Y2MnF8 (C2/m) by r2SCAN+U -> average on-site plus induced spin moment μs per Mn 5 μB
Ba3CuPtO6 (C2/c) by r2SCAN+U -> average on-site plus induced spin moment μs per Cu 1 μB
monoclinic MnAlF5 (C2/c) by r2SCAN+U -> average on-site plus induced spin moment μs per Mn 5 μB
orthorhombic Li2CeCoF8 (Cmmm) by r2SCAN+U -> average on-site plus induced spin moment μs per Co 3 μB
rhombohedral V2SnC (R-3m) by r²SCAN -> average on-site plus induced spin moment μs per V 1.01 μB
rhombohedral RbLi6OsO6 (R-3m) by r²SCAN -> average on-site plus induced spin moment μs per Os 3 μB
K3NiPd3O8 (C2/m) by r2SCAN+U -> average on-site plus induced spin moment μs per Ni 2 μB
trigonal CrTeBr (P3m1) by r2SCAN+rVV10 -> average on-site plus induced spin moment μs per Cr 3 μB
tetragonal Mo2Fe (I4/mcm) by r²SCAN -> average on-site plus induced spin moment μs per Fe 0.85 μB
monoclinic VSeBr (C2/m) by r2SCAN+rVV10 -> average on-site plus induced spin moment μs per V 2 μB
orthorhombic potassium iron(II) fluoride (Cmmm) by r2SCAN+U -> average on-site plus induced spin moment μs per Fe 4 μB
triclinic FeSnF6 (P-1) by r2SCAN+U -> average on-site plus induced spin moment μs per Fe 4 μB
cubic CuAlCr4Se8 (F-43m) by r²SCAN -> average on-site plus induced spin moment μs per Cr 3 μB
rhombohedral MnPtF6 (R-3) by r2SCAN+U -> average on-site plus induced spin moment μs per Mn 5 μB
orthorhombic AgCrGeSe3 (Cmcm) by r²SCAN -> average on-site plus induced spin moment μs per Cr 3 μB
CaLa2RuO6 (P21/c) by r²SCAN -> average on-site plus induced spin moment μs per Ru 2 μB